DFT results

Calculations on Y3InS6 in Cmc21 with hybrid DFT (HSE06) yield a theoretical bandgap energy of 3.02 eV.
With hybrid DFT (HSE06), we obtain for AmSF in P4/nmm, No. 129 a theoretical bandgap energy of 1.28 eV.
Calculations on Li3Pm2DyTe6 (lithium promethium dysprosium telluride) in C2/m, No. 12 with hybrid DFT (HSE06) (remark: 4f levels left out) yield a theoretical bandgap energy of 1.40 eV.
With hybrid DFT (HSE06), we obtain for CoV3S6 in P6322 a theoretical bandgap energy of 0.49 eV.
With hybrid DFT (HSE06), we obtain for Na2CrVN4 (sodium chromium vanadium nitride) in I-4, No. 82 a theoretical bandgap energy of 0.55 eV.
With hybrid DFT (HSE06), we obtain for Y2TiMoO8 in I-4 a theoretical bandgap energy of 3.82 eV.
With hybrid DFT (HSE06), we obtain for NiFe2(PO4)3 in R-3c a theoretical bandgap energy of 0.00 eV.
Calculations on intermetallic Pd2AuIn in P4/mmm, No. 123 with hybrid DFT (HSE06) yield a theoretical bandgap energy of 0.00 eV.